{"compound": "amorphous HfO2 with 6.7 OH per nm²", "system": "reaction Hf(NMe2)4 → HfC8H24N4(H)* (in which the surface's O-H bond parts, with what it took from the surface in brackets; Hf(NMe2)4 = tetrakis(dimethylamido)hafnium) at a full inhibitor layer of CF3COOH (bound by CF3COOH + OH* → C2O2F3* + H2O; 4.2 per nm²), less one molecule per cell,, 1.19 nm² cell", "method": "r2SCAN+rVV10", "remark": "not checked against measurements; one patch of a glass that a learned potential made", "reaction energy to the adsorbed products, relative to the separated reactants [eV]": -1.33}